Simulation summary

r²SCAN gives Nb4Tl2C3 in P-3m1, #164 a bulk modulus K of 158 GPa.